Relaxed structures from a DFT study of Ge on Si's site next to N on O's site in SiO2 (P3221)

They can include metastable forms and reference structures, such as a clean host or a free molecule. Learned potentials proposed many of the starting structures, and made any amorphous part.

A periodic cell (GeNO95Si47, charge +1, net moment 2 μB), relaxed in r2SCAN:
144
Lattice="-12.2978 4.2601 0 -2.4596 -12.7802 0 7.3787 4.2601 10.8319" pbc="T T T"
Si -8.487 -6.266 0.007
Si -3.648 -6.185 0.02
Si -10.994 -2.014 0.004
Si -1.163 -1.995 0.01
Si -8.527 2.259 0.009
Ge -13.371 -6.409 0.104
O -4.56 -10.296 0.609
O -2.143 -6.051 0.574
O -11.815 -5.961 0.64
O -7.025 -6.001 0.63
O -4.615 -1.767 0.636
O -11.995 2.514 0.637
O -7.062 2.493 0.637
O -9.542 -1.768 0.652
O -9.434 -6.813 1.207
O -4.589 -6.716 1.209
O -12.008 -2.535 1.154
O -7.073 -2.5 1.163
O -2.16 -2.497 1.18
O -9.534 1.764 1.172
O -4.583 1.795 1.176
O -2.151 -11.102 1.354
Si -6.068 -6.505 1.831
Si -1.17 -6.535 1.782
Si -8.527 -2.258 1.812
Si -3.629 -2.277 1.812
Si -11.002 1.993 1.802
Si -6.056 2.008 1.806
Si -3.67 -10.797 1.864
Si -10.883 -6.557 1.852
O -11.543 -7.917 2.405
O -6.583 -7.903 2.443
O -1.719 -7.939 2.375
O -4.15 -3.669 2.443
O 0.76 -3.654 2.426
O -6.57 0.621 2.448
O -9.043 -3.643 2.458
O -1.769 0.608 2.463
O -1.118 -5.419 2.945
O -3.611 -9.652 2.996
O -10.845 -5.467 3.031
O -6.029 -5.403 3.009
O -3.591 -1.181 3.003
O -8.454 -1.134 2.972
O 1.351 -1.149 2.969
O -6.009 3.13 2.968
Si -7.527 -8.511 3.608
Si -2.631 -8.514 3.594
Si -9.953 -4.265 3.636
Si -5.08 -4.256 3.631
Si -0.175 -4.272 3.59
Si -7.515 0.013 3.609
Si -2.667 -0.029 3.646
Si -10.017 4.267 3.595
O -8.463 -7.357 4.238
O -3.524 -7.329 4.211
O -10.948 -3.148 4.237
O -1.102 -3.129 4.245
O -8.453 1.163 4.246
O 1.358 1.163 4.228
O -6.01 -3.099 4.262
O -3.596 1.117 4.293
O -1.684 -9.124 4.75
O 0.763 -4.899 4.748
O -4.15 -4.861 4.807
O -9.01 -4.84 4.816
O -6.589 -0.594 4.79
O -1.691 -0.628 4.784
O -4.136 3.647 4.776
O -9.078 3.668 4.762
Si -8.517 -6.254 5.42
Si -3.602 -6.252 5.413
Si 1.283 -6.28 5.39
Si -6.059 -1.978 5.421
Si -1.145 -2.009 5.411
Si -8.53 2.295 5.393
Si -3.617 2.266 5.427
Si 1.3 2.274 5.403
O -9.535 -1.79 6.004
O 0.328 -1.77 6.029
O 2.764 2.512 6.035
O -7.064 2.585 6.009
O -7.052 -6.05 6.058
O -2.148 -6.007 6.063
O -4.6 -1.754 6.068
O -2.156 2.488 6.063
O -4.594 -6.824 6.556
O 0.31 -6.77 6.579
O -7.061 -2.457 6.607
O -2.128 -2.504 6.596
O 2.803 -2.477 6.595
O -4.621 1.793 6.61
O 0.306 1.769 6.573
O -7.071 6.025 6.574
Si -6.05 -6.588 7.201
Si -1.148 -6.52 7.226
Si -8.553 -2.288 7.173
Si -3.592 -2.271 7.222
Si 1.321 -2.246 7.21
Si -1.15 1.994 7.23
Si 3.762 2.01 7.203
Si -6.086 2.086 7.183
O -4.114 -3.668 7.843
O 3.236 0.627 7.847
O -6.696 0.688 7.779
O -4.141 4.823 7.849
O -1.679 -7.9 7.864
O -9.042 -3.642 7.875
O 0.82 -3.639 7.851
O -1.667 0.607 7.878
O 3.728 -5.369 8.329
O -5.957 -5.484 8.378
O -1.057 -5.402 8.39
O -3.545 -1.166 8.406
O 1.373 -1.131 8.38
O -6.051 3.128 8.407
O -1.086 3.113 8.396
O 3.826 3.125 8.372
Si 4.549 -4.108 8.839
Si 2.301 -8.523 9.029
Si -5.036 -4.324 8.987
Si -0.117 -4.255 9.018
Si -2.6 -0.017 9.041
Si 2.288 0.038 9.013
Si -5.079 4.258 9.038
Si -0.156 4.268 9.03
O -6.065 -3.197 9.58
O 1.347 1.182 9.64
O 1.372 -7.367 9.661
O -1.051 -3.11 9.662
O 3.701 -3.047 9.651
O -3.558 1.12 9.674
O -6.003 5.414 9.671
O -1.099 5.42 9.658
N -6.71 -0.62 10.082
O -4.132 -4.861 10.21
O 0.835 -4.858 10.181
O -1.681 -0.632 10.221
O 3.222 -0.551 10.205
O -4.153 3.626 10.199
O 5.691 3.648 10.2
O 0.775 3.672 10.211
Si 1.328 -6.25 10.826
Si 1.298 2.278 10.83

A periodic cell (GeNO95Si47, net moment 1 μB), relaxed in r2SCAN:
144
Lattice="-12.2978 4.2601 0 -2.4596 -12.7802 0 7.3787 4.2601 10.8319" pbc="T T T"
Si -6.051 -10.519 0.002
Si -8.51 -6.267 0.017
Si -10.994 -2.014 0.001
Si -8.533 2.256 0.006
O -4.582 -10.299 0.635
O -7.044 -6.011 0.635
O -2.157 -6.023 0.617
O -11.854 -5.897 0.635
O -9.534 -1.768 0.64
O -4.614 -1.781 0.636
O -11.988 2.495 0.627
O -7.068 2.5 0.632
O -9.474 -6.777 1.211
O -4.599 -6.759 1.171
O -11.993 -2.508 1.168
O -7.073 -2.506 1.164
O -2.153 -2.508 1.158
O -9.531 1.754 1.174
O -4.598 1.777 1.171
O -2.126 -11.049 1.306
Si -3.625 -10.786 1.845
Si -10.944 -6.507 1.825
Si -6.059 -6.521 1.811
Si -1.165 -6.535 1.787
Si -8.531 -2.264 1.807
Si -3.614 -2.278 1.804
Si -10.997 1.994 1.803
Si -6.065 2.004 1.8
O -11.551 -7.886 2.402
O -6.59 -7.907 2.444
O -1.679 -7.93 2.418
O 0.769 -3.649 2.439
O -6.589 0.617 2.432
O -4.126 -3.661 2.459
O -9.049 -3.648 2.452
O -1.713 0.616 2.47
O -3.594 -9.65 2.996
O -10.875 -5.44 3.037
O -6.002 -5.412 2.985
O -1.101 -5.42 2.96
O -3.563 -1.162 2.972
O -8.463 -1.141 2.968
O 1.359 -1.143 2.962
O -6.011 3.12 2.967
Si -7.53 -8.519 3.608
Si -2.615 -8.517 3.598
Si -9.956 -4.261 3.64
Si -5.072 -4.261 3.626
Si -0.165 -4.273 3.602
Si -7.525 0.008 3.601
Si -2.642 -0.014 3.629
Si -10.005 4.275 3.585
O -8.465 -7.372 4.247
O -3.519 -7.334 4.208
O -1.099 -3.127 4.248
O -8.46 1.157 4.237
O 1.36 1.151 4.245
O -10.899 -3.12 4.273
O -6.01 -3.108 4.251
O -3.583 1.124 4.274
O -9.055 3.664 4.741
O -1.688 -9.13 4.773
O -9 -4.855 4.8
O -4.158 -4.87 4.814
O 0.773 -4.884 4.768
O -6.585 -0.601 4.766
O -1.703 -0.631 4.79
O -4.139 3.64 4.774
Si -8.518 -6.262 5.422
Si -3.607 -6.264 5.411
Si 1.311 -6.253 5.428
Si -6.077 -1.987 5.414
Si -1.162 -2.013 5.418
Si -8.535 2.285 5.392
Si -3.631 2.255 5.428
Si 1.296 2.265 5.413
O -7.077 2.542 6.033
O -7.053 -6.06 6.064
O -2.159 -6.011 6.074
O -4.615 -1.758 6.058
O 0.296 -1.762 6.056
O -9.538 -1.726 6.082
O -2.169 2.483 6.068
O 2.756 2.502 6.056
O -4.6 -6.854 6.543
O 0.304 -6.762 6.585
O -7.083 -2.472 6.579
O -2.156 -2.524 6.587
O 2.763 -2.477 6.559
O -4.635 1.769 6.596
O 0.296 1.758 6.578
O -7.076 6.025 6.577
Si -6.052 -6.623 7.198
Si -1.152 -6.522 7.231
Si -3.616 -2.272 7.218
Si 1.308 -2.254 7.217
Si -8.535 -2.245 7.242
Si -6.106 2.007 7.209
Si -1.161 1.987 7.229
Si 3.761 2 7.217
O 3.228 -7.9 7.849
O -4.153 -3.662 7.846
O -6.666 0.618 7.803
O -4.152 4.781 7.82
O -1.679 -7.907 7.865
O 0.791 -3.642 7.857
O -1.677 0.599 7.87
O 3.243 0.615 7.859
O -5.934 -5.551 8.397
O -1.074 -5.408 8.4
O 3.815 -5.402 8.426
O -3.55 -1.169 8.398
O 1.373 -1.141 8.387
O -6.051 3.088 8.41
O -1.088 3.106 8.395
O 3.827 3.114 8.386
Si 2.309 -8.522 9.021
Si -5.071 -4.333 8.993
Si -0.132 -4.262 9.031
Si -2.609 -0.02 9.038
Si 2.298 0.015 9.026
Si -7.583 0.06 9.013
Si -5.085 4.226 9.021
Si -0.155 4.258 9.031
N -6.197 -3.135 9.49
O 3.763 -3.037 9.604
O 1.352 1.166 9.642
O -5.994 5.4 9.649
O 1.374 -7.382 9.674
O -1.072 -3.125 9.682
O -3.547 1.128 9.669
O -1.094 5.407 9.664
O -4.149 -4.873 10.207
O 0.817 -4.873 10.188
O -1.675 -0.633 10.204
O 3.218 -0.569 10.223
O -6.631 -0.408 10.237
O -4.144 3.627 10.189
O 5.709 3.637 10.181
O 0.778 3.656 10.206
Si 3.75 -1.97 10.822
Ge -6.062 -1.936 10.83
Si 1.301 2.263 10.829
Si 6.227 2.251 10.821
